* C dangling bond (backed by three Si, a C adatom over a second-layer C) with added OH near the interface of SiO2 on the polar faces of 4H-SiC, 0.4 Å into the amorphous SiO2 from interface 1, the Si face (0001) of 4H-SiC against SiO2: TASK (remark: one site in one model; a lower structure may be missing; the defect moves or rebonds away from this site; its depth differs with its charge; the same calculation in HSE06 missed its lab check) (+2/0) charge transition level above the VBM of 4H-SiC 0.34 eV